Simulation summary

Mn₃Si (trimanganese silicide) (#225), silicon-site chromium, 1 out of 8
functional: r2SCAN
remark: doubtful
lattice constant a: 5.961 Å
average of the 8 shortest interatomic distances from the doping site: 2.630 Å
change in average atomic volume: 22.47 %

Rb₂MoOBr₅ (#107), molybdenum-site vanadium, 1 out of 4
functional: HSE06
lattice constant a: 7.551 Å
cell length c: 10.49 Å
average nearest-neighbor distance at the doped site: 1.555 Å
change in average atomic volume: -0.733 %

Sr₂Hf₃S₈ (#12), sulfur-site bromine (site 1 of 3), 1 out of 16
functional: r2SCAN
lattice constant a: 14.29 Å
unit-cell edge length b: 7.626 Å
cell length c: 6.499 Å
average of the 4 shortest interatomic distances from the doping site: 2.953 Å
change in average atomic volume: 0.954 %

TaNbVC₂ (#160), carbon-site silicon (next to 3 Ta and 3 V), 1 out of 14
functional: r2SCAN
lattice constant a: 3.132 Å
cell length c: 21.65 Å
average of the 6 shortest interatomic distances from the doping site: 2.372 Å
change in average atomic volume: 2.631 %

Ga₈PAs₇ (#121), gallium-site germanium (next to 3 As and 1 P), 1 out of 16
functional: r2SCAN
lattice constant a: 5.671 Å
cell length c: 22.54 Å
average of the 4 shortest interatomic distances from the doping site: 2.487 Å
change in average atomic volume: 1.047 %

NaTlO (Pmmn)
functional: r2SCAN
lattice constant a: 3.462 Å
unit-cell edge length b: 4.502 Å
cell length c: 7.790 Å

Ge7S2Se3Te2 (Cm)
functional: r2SCAN
lattice constant a: 7.649 Å
unit-cell edge length b: 3.970 Å
cell length c: 22.78 Å

Ba2LaRh (P4/nmm)
functional: r2SCAN
lattice constant a: 4.163 Å
cell length c: 20.00 Å
crystal density: 4.949 g/cm^3
avg. NN distance r_NN: 3.229 Å
smallest interatomic separation: 2.903 Å